formula & space group & case & method & remark & Seebeck coefficient at 600 K and a carrier concentration of 1e+18 cm⁻³ [μV K⁻¹] & Seebeck coefficient at 600 K and a carrier concentration of 1e+19 cm⁻³ [μV K⁻¹] & Seebeck coefficient at 600 K and a carrier concentration of 1e+20 cm⁻³ [μV K⁻¹] & Seebeck coefficient at 600 K and a carrier concentration of 1e+21 cm⁻³ [μV K⁻¹] \\
\hline
MgSnAsP & Cc & electrons & r2SCAN + SOC & - & -346 & -176 & -138 & -105 \\
orthorhombic Bi2 Co2 Nb1 Sc1 & Pmn2$_1$ & conduction-band electrons & r2SCAN + SOC & The undoped crystal's own electrons and holes change the coefficient by 10 μV/K or more up to 10¹⁸ per cm³ at 600 K and up to 10¹⁹ at 900 K, and the second set's often at heavier doping and lower temperature too. Those values hang on the gap, and on giving electrons and holes the same relaxation time. HSE06 gives these bands a gap of 1.01 eV & -730 & -546 & -349 & -162 \\
TlC6OF5 & P-1 & holes & r2SCAN + SOC & The holes are so heavy that they may hop rather than move in bands, which the calculation assumes & 746 & 547 & 349 & 153 \\
orthorhombic Ag1 Cu1 S1 & Cmcm & conduction-band electrons & r2SCAN + SOC & The undoped crystal's own electrons and holes change the coefficient by 10 μV/K or more up to 10¹⁹ per cm³ at 600 K and up to 10¹⁹ at 900 K, and the second set's often at heavier doping and lower temperature too. Those values hang on the gap, and on giving electrons and holes the same relaxation time. r2SCAN usually makes a gap too narrow. HSE06 gives these bands a gap of 1.03 eV & -215 & -438 & -273 & -102 \\
monoclinic Bi1 Mg1 O3 & P2$_1$/c & conduction-band electrons & HSE06 + SOC & - & -614 & -418 & -240 & -127 \\
triclinic La2 O9 Ti3 & P$\bar{1}$ & valence-band holes & r2SCAN + SOC & - & 762 & 563 & 365 & 171 \\
monoclinic La4 S4 Te3 & C2/m & valence-band holes & HSE06 + SOC & - & 687 & 488 & 290 & 96 \\
monoclinic O19 Sr7 W4 & C2/m & valence-band holes & r2SCAN + SOC & The holes are so heavy that they may hop rather than move in bands, which the calculation assumes & 830 & 632 & 434 & 235 \\